Within a search for surface states (r2SCAN), alpha-GaPO4 (space group P3121) is found to have a calculated surface band gap of 5.03 eV.
Ge(SO4)2 (space group P21/c) (face: (0 1 1)) was studied in a search for surface states (r2SCAN), where its calculated surface band gap equals 1.55 eV.
SiTe3O8 (space group Ia-3) (face: (1 0 0)) was studied in a search for surface states (r2SCAN) (remark: a learned potential puts a cut that couldn't be used 0.64 J/m² lower), where its calculated surface band gap equals 2.20 eV.
Al4Si3O12 (space group I222) was studied in a search for surface states (r2SCAN), where its calculated surface band gap equals 5.19 eV.